First-principles data

crystal	case	method	result
gaseous GaF3(C2H4)	name: (ethylene)trifluorogallium	ωB97M-V without VV10//ωB97X-D3(BJ)	μ 4.53 D
gaseous MoH(O)2F	-	ωB97X-D3(BJ)	dipole moment μ 1.45 D
neutral V atom interacting with a neutral Pt atom in vacuum	lowest electronic state found, positive if the Pt end is positive	scalar-relativistic r2SCAN	μ(R = 0.3 Å) -0.01 D; μ(R = 0.35 Å) 0.52 D; μ(R = 0.4 Å) -1.64 D; μ(R = 0.45 Å) 1.52 D; μ(R = 0.5 Å) -1.36 D; μ(R = 0.6 Å) -3.60 D
gaseous Be(NH2)2	-	PBE0-D3(BJ)	electric dipole moment 0.00 D; ε<sub>HOMO</sub> -7.10 eV; calculated ε<sub>LUMO</sub> − ε<sub>HOMO</sub> 6.68 eV; zero-point vibrational energy 137.3 kJ mol⁻¹; standard absolute molar entropy, 298 K 265 J/(mol K); harmonic wavenumber of the strongest infrared band 380 cm-1
gaseous SnCl4(NHMe2)	name: tetrachloro(dimethylamine)tin	ωB97M-V without VV10//ωB97X-D3(BJ)	μ 6.65 D
gaseous Ti(vinyl)(OMe)3	name: trimethoxo(vinyl)titanium	ωB97M-V without VV10//ωB97X-D3(BJ)	μ 1.87 D
an isolated pair of neutral Li and Cr atoms	lowest electronic state found, positive if the Cr end is positive	scalar-relativistic r2SCAN	μ(R = 0.07 Å) 1.06 D; μ(R = 0.1 Å) 1.02 D; μ(R = 0.125 Å) 0.92 D; μ(R = 0.15 Å) 0.82 D; μ(R = 0.2 Å) 0.68 D; μ(R = 0.25 Å) 0.62 D
gaseous Hf(C5Me5)(C9H13N2)(Me)2 (C9H13N2 has SMILES CC(C)(C)N=Cc1ccc[n-]1)	from the crystal with space group P21/c, 4 formula units per primitive cell	rev-vdW-DF2	dipole moment μ 3.53 D; mean Hf–N bond distance 2.322 Å; mean Hf–C bond distance 2.441 Å